r²SCAN run on A15 Cr₃Si finished: mean density of states in a window of roughly ±0.4 eV centred on E_F = 0.650 states/eV per atom
rev-vdW-DF2 run on TaMoSe3Te [P3m1] (remark: doubtful) finished: mean density of states in a window of roughly ±0.4 eV centred on E_F = 0.449 states/eV per atom
r²SCAN run on Pa3Sb4 [I-43d], neutral Pa interstitial, 28-atom cell finished: mean density of states in a window of roughly ±0.4 eV centred on E_F = 1.895 states/eV per atom
LDA run on C5 Mo3 Ta2 [P-6m2], substitutional oxygen on the carbon site (site 3 of 3), doped with 20% oxygen finished: mean density of states in a window of roughly ±0.4 eV centred on E_F = 0.445 states/eV per atom
LDA run on InLiO [Cmmm], under -0.8% of biaxial strain in the (110) plane (on the ordered crystal's own axes) finished: mean density of states in a window of roughly ±0.4 eV centred on E_F = 0.152 states/eV per atom
SCAN run on VGe3 [Pm-3n] finished: mean density of states in a window of roughly ±0.4 eV centred on E_F = 0.472 states/eV per atom, spin polarization ratio near the Fermi energy = -8.22 %, highest spin moment of any atom = 1.818 μ_B
LDA run on ZnAl [R-3m], neutral Al-on-Zn antisite, 50-atom cell (remark: doubtful: the k-mesh, or the interpolation on it, may be too coarse) finished: mean density of states in a window of roughly ±0.4 eV centred on E_F = 0.300 states/eV per atom
LDA run on VSe2 [P-3m1], neutral V vacancy, 24-atom cell finished: mean density of states in a window of roughly ±0.4 eV centred on E_F = 0.681 states/eV per atom, net magnetic moment of the simulation cell (spin only) = 0.003 μ_B, highest spin moment of any atom = 0.002 μ_B
LAK run on Br1 O1 Ti1 [Pmmn], substitutional tellurium on the bromine site, doped with 12.5% tellurium finished: mean density of states in a window of roughly ±0.4 eV centred on E_F = 0.531 states/eV per atom
r2SCAN+D3(BJ) run on C1 Re2 [P6₃/mmc] finished: mean density of states in a window of roughly ±0.4 eV centred on E_F = 0.246 states/eV per atom
r²SCAN run on HfTi2TaSi8 [Pm], V substituting for Ti (site 2 of 2), 1 in 4 finished: mean density of states in a window of roughly ±0.4 eV centred on E_F = 0.378 states/eV per atom
PBE run on Cd1 O2 Zn1 [P4/mmm] (remark: doubtful) finished: mean density of states in a window of roughly ±0.4 eV centred on E_F = 0.043 states/eV per atom
PBEsol run on N4 Nb3 Ta1 [C2], neutral tantalum on the niobium site (site 2 of 2), calculated in a cell of 32 atoms finished: mean density of states in a window of roughly ±0.4 eV centred on E_F = 0.104 states/eV per atom
LDA run on C1 Ge1 Si2 [Pmm2], neutral carbon on the silicon site (next to 2 Ge and 2 Si), calculated in a cell of 32 atoms finished: mean density of states in a window of roughly ±0.4 eV centred on E_F = 0.101 states/eV per atom
revTPSS run on PtPdSi [I-4m2] finished: mean density of states in a window of roughly ±0.4 eV centred on E_F = 0.417 states/eV per atom
r2SCAN+D4 run on Au1 Zn1 [R-3m] finished: mean density of states in a window of roughly ±0.4 eV centred on E_F = 0.221 states/eV per atom
revPBE run on In4 N1 Sb3 [P-4m2], substitutional cadmium on the indium site (next to 2 N), doped with 6.25% cadmium finished: mean density of states in a window of roughly ±0.4 eV centred on E_F = 0.245 states/eV per atom
r²SCAN run on C15 HfW₂ finished: mean density of states in a window of roughly ±0.4 eV centred on E_F = 0.410 states/eV per atom
PBE run on La1 Pd5 [P6/mmm] finished: mean density of states in a window of roughly ±0.4 eV centred on E_F = 0.718 states/eV per atom
LDA run on C5 Ge1 Si4 Sn2 [Cm] finished: mean density of states in a window of roughly ±0.4 eV centred on E_F = 0.096 states/eV per atom
PW91 run on Ag1 Au1 Ni4 Sn4 [Pm], substitutional arsenic on the tin site (site 2 of 4), doped with 12.5% arsenic finished: mean density of states in a window of roughly ±0.4 eV centred on E_F = 0.377 states/eV per atom
r²SCAN run on Hf1 N2 W1 [P-6] finished: mean density of states in a window of roughly ±0.4 eV centred on E_F = 0.132 states/eV per atom
r²SCAN run on Hf1 N2 Zr1 [P-6m2] finished: mean density of states in a window of roughly ±0.4 eV centred on E_F = 0.256 states/eV per atom
PBEsol run on Ba1 K1 Na4 [P-6m2] finished: mean density of states in a window of roughly ±0.4 eV centred on E_F = 0.751 states/eV per atom, shear modulus (VRH average) = 4.06 GPa, polycrystalline Young's modulus (Hill) = 10.34 GPa, C11 = 13.26 GPa, C12 = 5.71 GPa, C13 = 4.35 GPa
PBEsol run on Sr2TiMoO6 [I4/m], Fe substituting for Ti, 1 in 4 finished: mean density of states in a window of roughly ±0.4 eV centred on E_F = 0.290 states/eV per atom, spin polarization ratio near the Fermi energy = -18.63 %, highest spin moment of any atom = 3.303 μ_B
r²SCAN run on Mo2 Nb2 W3 [Fmm2] finished: mean density of states in a window of roughly ±0.4 eV centred on E_F = 0.540 states/eV per atom
r2SCAN+D3(BJ) run on Mo3 Te8 W1 [Pm], substitutional antimony on the tellurium site (site 1 of 8), sublattice concentration 1/16 finished: mean density of states in a window of roughly ±0.4 eV centred on E_F = 0.301 states/eV per atom
PBE run on Ge1 Si1 Ti2 [Pmmm], neutral silicon vacancy, calculated in a cell of 32 atoms finished: mean density of states in a window of roughly ±0.4 eV centred on E_F = 0.693 states/eV per atom
rev-vdW-DF2 run on Pt2 Te8 Ti1 Zr1 [P2/m] finished: mean density of states in a window of roughly ±0.4 eV centred on E_F = 0.428 states/eV per atom, shear modulus (VRH average) = 24.35 GPa, polycrystalline Young's modulus (Hill) = 60.56 GPa, Poisson's ratio (Voigt–Reuss–Hill average) = 0.244
r²SCAN run on Al3 As2 In1 P1 Sb1 [Amm2], neutral indium on the aluminum site (next to 2 As, 2 P and 2 Sb), calculated in a cell of 32 atoms finished: mean density of states in a window of roughly ±0.4 eV centred on E_F = 0.343 states/eV per atom
PBEsol run on Nb1 Ru2 Ti1 [P4/mmm], substitutional manganese on the ruthenium site, sublattice concentration 1/16 (remark: doubtful) finished: mean density of states in a window of roughly ±0.4 eV centred on E_F = 0.737 states/eV per atom
PBEsol run on MnTe [P63/mmc] finished: mean density of states in a window of roughly ±0.4 eV centred on E_F = 1.181 states/eV per atom, spin polarization ratio near the Fermi energy = -40.42 %, highest spin moment of any atom = 2.535 μ_B; vs lab value: MnTe (NiAs type, P63/mmc): ordered moment 5 μB (for Mn)